Computed values

Task: estimate the DFT-PBEsol result for the (0001) surface plane of SnO₂ (P3₁21, No. 152) (6.3 Å slab).
Answer: surface energy 0.85 J/m2